orthorhombic As4 Ba1 Co2 Nb2 [Imma] was studied in DFT (r2SCAN) (remark: the magnetic order is undecided), where its maximum magnetic moment on an individual atom equals 1.17 Bohr magnetons, its net magnetization equals 0.14 T, its abs((N_↑ − N_↓)/(N_↑ + N_↓)) at E_F equals 7 % and its energy change from FM to the most stable non-FM ordering equals 0.0 meV per magnetic atom.
tetragonal Be1 Ir1 Mn1 Ru1 [P4mm] was studied in r2SCANh (remark: the magnetic order is undecided), where its net magnetization equals 0.66 μB per atom.
Within hybrid DFT (HSE06), antiperovskite Mg3AsN [Pm-3m] is found to have a calculated smallest direct gap of 2.31 eV and a calculated electronic band gap E_g with SOC included of 2.23 eV.
YCuSe2 [P3m1] was studied in the RPA on the volume (on r2SCAN's orbitals), where its RPA equilibrium volume equals 22.55 Å3/atom.
Within r2SCAN+rVV10, rhombohedral As2 Mg1 Sn2 [R-3m] (no spin) is found to have an enthalpy of formation of -0.28 eV/atom.
Within DFT (r2SCAN), monoclinic Nd2 O10 Tb4 [C2/c] is found to have a volumetric mass density of 7.27 g/cm^3 and a ΔE vs. competing phases of 117 meV atom⁻¹.
Within DFT (r2SCAN), tetragonal Ca1 S4 W1 [I41/a] is found to have a volume per atom of 24.4 Å3/atom.
Within DFT (r2SCAN), tetragonal Fe3 Ga2 [I4/mmm] is found to have a bulk elastic modulus of 137 GPa.
Sr3MgGeP4 [Pnna] was studied in DFT (r2SCAN), where its enthalpy of formation equals -0.98 eV/atom.
Within DFT (r2SCAN), triclinic Ba1 Nb1 Se5 Zr1 [P1] is found to have a volumetric mass density of 5.08 g/cm^3, a ΔE vs. competing phases of 45 meV atom⁻¹, an energy of cohesion of 4.90 eV/atom and a DOS(E_F) of 0.18 per eV per atom.
NiAs-type CrTe was studied in DFT (r2SCAN), where its DOS(E_F) equals 0.37 per eV per atom.
Within DFT (r2SCAN), SrCuAsF7 [P-1] is found to have a maximum magnetic moment on an individual atom of 0.74 Bohr magnetons, a net magnetization of 0.00 T and an energy change from FM to the most stable non-FM ordering of -1 meV per magnetic atom.